DFT results

crystal; case; method; remark; minimum single-hop barrier for vacancy migration, q = +2 [eV]
a-InGaZnO4 containing one V_O; first shell of O site = 2 In + 1 Ga + 1 Zn, mean, n = 5 sites; hybrid DFT (HSE06); "a learned potential made the glass; not checked against measurements"; 0.47